- C10H24Cl4CuN4S2 [P-1]: HSE06 size of the largest magnetic moment inside any copper atomic sphere 0.65 μB
- Rh2Pd3Pt3 [Immm]: r2SCAN plasma frequency ωp 6.05 eV, vF,rms 4.53 ×10⁵ m/s, resistivity–mean free path product (ρλ) 7.22 ×10⁻¹⁶ Ω m², lowest free-carrier plasma energy 5.52 eV, highest plasma frequency ωp in any direction 6.36 eV, ρ0λ along the best axis 6.38 ×10⁻¹⁶ Ω m²
- cesium lead copper fluoride Cs3Pb2CuF9 [C2/m, no. 12]: r2SCAN hole effective mass along the b axis 2.3 m0, hole effective mass at 10° from the c axis 16 m0
- cesium barium zinc fluoride CsBaZnF6 [Imma, no. 74]: r2SCAN net spin moment 0.00 μB per atom
- ScZr2Ir intermetallic [Immm, no. 71]: r2SCAN elastic tensor component C11 166 GPa, elastic tensor component C12 56.2 GPa, elastic tensor component C13 101 GPa, elastic tensor component C22 187 GPa, elastic tensor component C23 46.0 GPa, elastic tensor component C33 190 GPa
- potassium uranium neptunium oxide K3U2NpO9 [P-3m1, no. 164], 237Np Mössbauer spectrum: r2SCAN δ(Np) relative to NpAl2 -37 mm/s
- calcium aluminum arsenide Ca3AlAs3 [Pnma, no. 62]: r2SCAN per-atom electron population of the occupied Al(3p) states 2.0, per-atom electron population of the occupied As(4s) states 1.7, As 4s-band center vs. VBM (occupied states) -10.12 eV, per-atom electron population of the occupied As(4p) states 4.6, As 4p-band center vs. VBM (occupied states) -1.82 eV
- magnesium gold antimonide MgAu2Sb [P4/mmm, no. 123]: r2SCAN density of states at the Fermi level with spin-orbit coupling 0.26 per eV per atom
- Y6Sb2Te3S [C2/m, no. 12]: r²SCAN+rVV10 per-atom electron population of the occupied Y(4d) states 2.1, Y 4d-band center vs. EF (occupied states) -3.36 eV, per-atom electron population of the occupied Sb(5s) states 1.5, Sb 5s-band center vs. EF (occupied states) -10.07 eV, per-atom electron population of the occupied Sb(5p) states 3.9, Sb 5p-band center vs. EF (occupied states) -3.12 eV
- MgPd9Al2 intermetallic [P4/mmm, no. 123]: r2SCAN unscreened Drude plasma frequency ħω_p 4.98 eV, minimum Drude plasma frequency over polarization directions 4.74 eV, LSPR quality factor −ε′/ε″ (λ = 633 nm) 0.14, percentage of solar radiation absorbed by an opaque slab 35 %, luminous transmittance of a 10 nm thick film 18 %, bandwidth of hyperbolic dispersion 0.00 eV
- SrPdIn2Sn intermetallic [I4mm, no. 107]: r2SCAN Fermi-level DOS projected onto Sr 4d orbitals (per eV per Sr atom) 0.27, Fermi-level DOS projected onto Pd 4d orbitals (per eV per Pd atom) 0.20, Fermi-level DOS projected onto In 5s orbitals (per eV per In atom) 0.094, Fermi-level DOS projected onto In 5p orbitals (per eV per In atom) 0.27, Fermi-level DOS projected onto Sn 5s orbitals (per eV per Sn atom) 0.021, Fermi-level DOS projected onto Sn 5p orbitals (per eV per Sn atom) 0.43
- yttrium scandium sulfide Y3Sc4S8 [C2/m, no. 12]: r2SCAN elastic tensor component C46 0.4 GPa
- Ca2IrZn3 intermetallic [P63/mmc, no. 194]: r2SCAN absorptive part of the interband relative permittivity at 0.5 eV 51, absorptive part of the interband relative permittivity at 0.75 eV 43, absorptive part of the interband relative permittivity at 1 eV 41, absorptive part of the interband relative permittivity at 1.25 eV 34, absorptive part of the interband relative permittivity at 1.5 eV 18, absorptive part of the interband relative permittivity at 2 eV 12
- Tl5TaS4Cl2 [Amm2, no. 38]: r²SCAN+rVV10 shifted to the HSE06 gap long-wavelength limit of the optical refractive index n∞ 2.41, electronic contribution to the dielectric constant 5.82, refractive index at 589 nm 2.61, birefringence Δn at long wavelengths 0.114, birefringence (λ = 589 nm) 0.159, direct absorption onset at α = 1 μm⁻¹ 2.82 eV
- CoNi2 intermetallic [C2/m, no. 12]: r2SCAN minimum Co–Co interatomic distance 2.42 angstrom, minimum Ni–Ni interatomic distance 2.43 angstrom
- bismuth manganese osmium oxide BiMnOsO6 [P42nm, no. 102]: r²SCAN+U saturation magnetic polarisation Js 0.10 T, electron spin polarisation at εF 97 %
- niobium molybdenum carbide Nb2Mo2C3 [C2/m, no. 12]: r2SCAN per-atom electron population of the occupied Nb(4d) states 4.0, Nb 4d-band center vs. EF (occupied states) -4.18 eV, per-atom electron population of the occupied Mo(4d) states 5.0, Mo 4d-band center vs. EF (occupied states) -3.67 eV, per-atom electron population of the occupied C(2p) states 3.2, C 2p-band center vs. EF (occupied states) -5.14 eV
- Na4Pm3YS8 [R-3m]: r2SCAN electron effective mass in the ab plane 0.58 m0, electron effective mass along c 0.80 m0
- C12H12CdO6 [C2/c, no. 15]: HSE06 theoretical lowest direct bandgap 3.13 eV, theoretical band gap with SOC 3.13 eV
- Ca2MgTeO6 [C2/m, no. 12]: r2SCAN cell volume per atom 11.7 Å³ per atom
- yttrium nitride Y4N3 [I4/mmm, no. 139]: r2SCAN plasma frequency ωp 3.28 eV, vF,rms 4.93 ×10⁵ m/s, resistivity–mean free path product (ρλ) 23.3 ×10⁻¹⁶ Ω m², lowest free-carrier plasma energy 3.14 eV, highest plasma frequency ωp in any direction 3.35 eV, ρ0λ along the best axis 21.8 ×10⁻¹⁶ Ω m²
- LaPdZn3 intermetallic [Cmcm, no. 63]: r2SCAN absorptive part of the interband relative permittivity at 0.5 eV 83, absorptive part of the interband relative permittivity at 0.75 eV 73, absorptive part of the interband relative permittivity at 1 eV 59, absorptive part of the interband relative permittivity at 1.25 eV 38, absorptive part of the interband relative permittivity at 1.5 eV 27, absorptive part of the interband relative permittivity at 2 eV 19
- C7H12O10SZn [Cc]: r²SCAN+rVV10 shifted to the HSE06 gap long-wavelength limit of the optical refractive index n∞ 1.69, electronic contribution to the dielectric constant 2.84, refractive index at 589 nm 1.72, birefringence Δn at long wavelengths 0.227, birefringence (λ = 589 nm) 0.261, νd 24
- magnesium zirconium nitride MgZr2N3 [Pnma, no. 62]: r2SCAN shortest Zr–N distance 2.23 angstrom, shortest Mg–N distance 2.24 angstrom